Calculated properties

Q: What does r2SCAN meta-GGA give for C15 NpOs₂?
A: The Bader volume averaged over Np sites is 18.1 Å^3 and the Bader volume averaged over Os sites is 17.9 Å^3.

Q: What does r2SCAN meta-GGA give for Mg₅Pd₃Zn [No. 193]?
A: The absolute value of eQV_zz/h at the zinc nucleus is 4.59 MHz and the highest Zn NQR frequency is 1.38 MHz.